Task: estimate the DFT (r2SCAN) result for Cs2RbKH4 (space group P4/mmm).
Answer: calculated band gap 2.22 eV

Task: estimate the AM05 result for ZnCd$_{4}$SeTe$_{4}$ (space group No. 44).
Answer: wavenumber of the lowest-lying optical phonon at the Brillouin zone centre (negative if imaginary) 24.39 cm^-1

Q: What does DFT-PBEsol give for GaAl$_{2}$BP$_{4}$ (space group No. 160) (+1.2% biaxial strain parallel to (0001)) (remark: doubtful)?
A: The static ε$_{r}$ is 11.6.

Task: estimate the PET-MAD-S 1.6 (machine-learned potential) result for Pb$_{2}$MgSSe$_{2}$ (space group No. 44) (at the lattice parameters of Pb$_{2}$CdSSe$_{2}$) (remark: without LO-TO splitting).
Answer: maximum zone-center phonon frequency (no LO-TO splitting) 205 cm^-1

Q: What does hybrid DFT (HSE06) give for Ta$_{3}$W$_{2}$Mo (space group No. 10)?
A: The electronic density of states near the Fermi level (within about 0.2 eV) is 0.580 states/eV per atom.

Q: What does DFT-PBEsol give for K$_{2}$Cd$_{2}$OSe$_{2}$ (space group No. 12)?
A: The cell volume per atom is 24.8 A^3/atom.

Q: What does DFT (r2SCAN) give for Ta$_{2}$PdSb$_{3}$ (space group No. 115)?
A: The enthalpy of formation is -0.13 eV per atom.

Task: estimate the rSCAN result for BaCaZn$_{2}$Ge$_{2}$ (space group No. 164).
Answer: electronic density of states near the Fermi level (within about 0.2 eV) 0.167 states/eV per atom

Task: estimate the MS2 result for CdZn$_{2}$SSe$_{2}$ (space group No. 119).
Answer: calculated lowest direct bandgap 1.393 eV

Q: What does DFT (LDA) give for Al$_{7}$NP$_{6}$ (space group No. 119) (remark: doubtful: it includes the strain energy of another functional's geometry)?
A: The enthalpy of formation is -0.65 eV per atom.

Q: What does N12 give for Pt$_{7}$Au (space group No. 225) (remark: doubtful)?
A: The electronic density of states near the Fermi level (within about 0.2 eV) is 1.574 states/eV per atom.

Task: estimate the LAK result for NbTiCN (space group No. 187).
Answer: cell volume per atom 11.2 A^3/atom